DFT results

Within DFT-PBEsol, the band of the bend of SiH bonded to three Si (2 modes per cell) at the reacting site after the step Si-H* + MoO2Cl2 → Si-MoO2Cl* + HCl on H/Si(100)-(2×1) at 1 ML coverage (one H on each dimerized Si) (1.2 nm² cell) (remark: not checked against measurements; the product may have lower forms) is found to have an infrared intensity (per cell, field normal to the surface) of 0.4 km/mol.
Within DFT-PBEsol, the band of the O-H stretch of hydrogen-bonded OH bonded to Si (one mode per cell) at the reacting site after the step O-H* + SiPh(OMe)3 → O-SiPh(OMe)2* + MeOH on OH-terminated amorphous SiO2 (4.1 OH nm⁻²) (1.5 nm² cell) (remark: not checked against measurements; one small patch, and a learned potential made the glass; the product may have lower forms; rough, from few k-points) is found to have an infrared intensity (per cell, summed over both in-plane directions) of 1200 km/mol.